Simulation summary

We ran mTASK on cubic double perovskite Ba₂O₆WZn (at the r2SCAN geometry) and found that its calculated least direct gap is 4.20 eV.